DFT results

At the r2SCAN+rVV10 on r2SCAN geometries level, cleavage through a sheet of interstitial He in the (111) plane of Ir [Fm-3m] (3.91 He per nm² or 1 per 4 primitive cells of the plane, neutral cell, cut between atomic planes 2.22 Å apart) (remark: not checked against measurements) shows a change in unrelaxed cleavage energy per He atom with respect to the pristine crystal of -3.62 eV, a maximum traction under rigid separation (estimated at the r2SCAN peak-traction opening) of 24.8 GPa and a peak traction change Δσ_max/σ_max,0 relative to the pure crystal (estimated at the r²SCAN peak opening) of -45.0 %.